Cd2 Hg1 Te3 (Cc, #9), nickel interstitial
functional: r2SCAN+rVV10, against HSE06's band edges
E<sub>C</sub> − E<sub>D</sub>: 0.17 eV
depth of the deepest CTL from the closest band edge: 0.17 eV

Hf7 O16 Ti1 (P-1, #2), aluminum at the hafnium position
functional: r2SCAN, against HSE06's band edges
E<sub>C</sub> − E<sub>D</sub>: 3.44 eV
energy of the defect's acceptor level (E<sub>VBM</sub> = 0): 1.13 eV
depth of the deepest CTL from the closest band edge: 1.13 eV

Ca7SnN6 (Ibam), Pt on Sn's site
functional: r2SCAN, against HSE06's band edges
E<sub>C</sub> − E<sub>D</sub>: 1.17 eV
energy of the defect's acceptor level (E<sub>VBM</sub> = 0): 1.38 eV
depth of the deepest CTL from the closest band edge: 0.92 eV

Bi3 Sb1 Te6 (R-3m, #166), fluorine interstitial
functional: r2SCAN+rVV10, against HSE06's band edges
E<sub>C</sub> − E<sub>D</sub>: 0.70 eV
energy of the defect's acceptor level (E<sub>VBM</sub> = 0): 0.02 eV
depth of the deepest CTL from the closest band edge: 0.02 eV